AlB2N2P in #156, -1.5% (0001) biaxial strain by DFT (LDA) => strain energy 6.373 meV atom⁻¹, average of the two in-plane principal stresses (tension taken as positive) -6.984 GPa
Li2CuSb in #216, [111] axis strained uniaxially by +1% by PET-OMat-S (machine-learned potential) => strain energy 0.573 meV atom⁻¹, stress along the uniaxial loading direction (positive for tension) 1.128 GPa
MgZnO2 in #123, +1.5% [001]/[100] shear strain by PBE+D3(BJ) => strain energy 0.679 meV atom⁻¹, shearing stress 1.584 GPa
CuAu-ordered Ga2PAs in P-4m2, +2.25% biaxial strain in the (001) plane, other dimensions held by PET-MAD-S 1.6+D3(BJ) (machine-learned potential) => strain energy 10.44 meV atom⁻¹, average of the two in-plane principal stresses (tension taken as positive) 3.351 GPa
Mg2Si in #225, [111] axis strained uniaxially by +1.2% by DFT-PBE => strain energy 1.020 meV atom⁻¹, stress along the uniaxial loading direction (positive for tension) 1.243 GPa
cristobalite-type BPO4, +1.5% (100) biaxial strain by DFT-PBEsol => strain energy 2.672 meV atom⁻¹, average of the two in-plane principal stresses (tension taken as positive) 2.818 GPa
LaAuGe in #186, -1.5% (0001) biaxial strain by DFT (r2SCAN) => strain energy 5.123 meV atom⁻¹, average of the two in-plane principal stresses (tension taken as positive) -2.348 GPa
CaAlSiH in #156, -2% (0001) biaxial strain by PET-OMAD-S (machine-learned potential) => strain energy 7.242 meV atom⁻¹, average of the two in-plane principal stresses (tension taken as positive) -3.526 GPa
B2NAs in #115, +2% (001) biaxial strain by optB86b-vdW => strain energy 9.630 meV atom⁻¹, average of the two in-plane principal stresses (tension taken as positive) 7.869 GPa
MgZn2O3 in #156, uniaxially strained by +1.5% along [0001], zero transverse strain by DFT-PBEsol => strain energy 1.270 meV atom⁻¹, stress along the uniaxial loading direction (positive for tension) 3.387 GPa
Zn2STe in #160, +1.5% (0001) biaxial strain by Stillinger-Weber (force field) => strain energy 6.462 meV atom⁻¹, average of the two in-plane principal stresses (tension taken as positive) 2.725 GPa
layered α-LiAlO2, +0.8% (11-20) biaxial strain by rigid-ion Morse (force field) => strain energy 1.149 meV atom⁻¹, average of the two in-plane principal stresses (tension taken as positive) 2.855 GPa
GaBAs2 in R3m, +3% uniaxial strain along [0001] by PET-OMat-S (machine-learned potential) => strain energy 8.582 meV atom⁻¹, stress along the uniaxial loading direction (positive for tension) 4.960 GPa
Be2C in #225, -0.8% (001) biaxial strain by DFT-PBE => strain energy 2.057 meV atom⁻¹, average of the two in-plane principal stresses (tension taken as positive) -4.821 GPa
SnGeO4 in I-4m2, -1.5% biaxial strain in the (100) plane by PET-OMAD-S+D3(BJ) (machine-learned potential) => strain energy 5.506 meV atom⁻¹, average of the two in-plane principal stresses (tension taken as positive) -5.112 GPa
InN, uniaxially strained by +1% along [0001], zero transverse strain by GFN1-xTB (tight binding) => strain energy 0.706 meV atom⁻¹, stress along the uniaxial loading direction (positive for tension) 1.280 GPa
ZnO, uniaxially strained by +2% along [0001], zero transverse strain by Tersoff (force field) => strain energy 3.197 meV atom⁻¹, stress along the uniaxial loading direction (positive for tension) 4.329 GPa
CaCN2 in R-3m, -0.75% biaxial strain in the (0001) plane by PET-MAD-S 1.6 (machine-learned potential) => strain energy 0.493 meV atom⁻¹, average of the two in-plane principal stresses (tension taken as positive) -0.739 GPa
NaZnAs in #129, -1.5% (001) biaxial strain by DFT-PBEsol => strain energy 3.382 meV atom⁻¹, average of the two in-plane principal stresses (tension taken as positive) -1.670 GPa
RbO3Br in #160, +0.5% (0001) biaxial strain by BLYP (remark: doubtful: it relaxed to a cell whose proportions differ from the given one's by over 8%) => strain energy 0.100 meV atom⁻¹, average of the two in-plane principal stresses (tension taken as positive) 0.163 GPa
MgO, +6.75% [001]/[110] shear strain by CHGNet 0.3.0 (machine-learned potential) => strain energy 12.08 meV atom⁻¹, shearing stress 6.007 GPa
TiSiC2 in R3m, +1.5% biaxial strain in the (0001) plane by DFT (r2SCAN) => strain energy 5.929 meV atom⁻¹, average of the two in-plane principal stresses (tension taken as positive) 5.872 GPa
ThCr2Si2-type BaCu2S2, +2% (001) biaxial strain by DFT-PBEsol => strain energy 5.557 meV atom⁻¹, average of the two in-plane principal stresses (tension taken as positive) 2.450 GPa
GaAl2P2Sb in #156, [0001] axis strained uniaxially by +1% by DFT-PBEsol => strain energy 0.881 meV atom⁻¹, stress along the uniaxial loading direction (positive for tension) 1.269 GPa
LiBC in #194, uniaxially strained by +1% along [1-100], zero transverse strain by DFT-PBEsol => strain energy 1.431 meV atom⁻¹, stress along the uniaxial loading direction (positive for tension) 6.371 GPa
rutile SnO2, +2.25% (001) biaxial strain by PET-MAD-S 1.6 (machine-learned potential) => strain energy 11.42 meV atom⁻¹, average of the two in-plane principal stresses (tension taken as positive) 6.455 GPa
Zn2SSe in #115, +3% (001) biaxial strain by DFT (LDA) => strain energy 9.954 meV atom⁻¹, average of the two in-plane principal stresses (tension taken as positive) 2.570 GPa
HfSiC2 in #156, uniaxially strained by +3% along [1-100], zero transverse strain by PET-OMat-S (machine-learned potential) => strain energy 9.233 meV atom⁻¹, stress along the uniaxial loading direction (positive for tension) 7.372 GPa
hexagonal ZnS, ε_biax = +2.25% in the (0001) plane, all other strains zero by Stillinger-Weber (force field) => strain energy 9.393 meV atom⁻¹, average of the two in-plane principal stresses (tension taken as positive) 3.327 GPa
AlBP2 in #156, [1-100] axis strained uniaxially by +3% by PET-OMat-S (machine-learned potential) => strain energy 7.372 meV atom⁻¹, stress along the uniaxial loading direction (positive for tension) 4.790 GPa
CaC2-I, [110] axis strained uniaxially by +1.5% by PET-OMat-S (machine-learned potential) => strain energy 0.968 meV atom⁻¹, stress along the uniaxial loading direction (positive for tension) 1.191 GPa
fluorite CdF2 in #225, ε_biax = +1.6% in the (001) plane, all other strains zero by PET-OMat-S (machine-learned potential) => strain energy 4.541 meV atom⁻¹, average of the two in-plane principal stresses (tension taken as positive) 3.261 GPa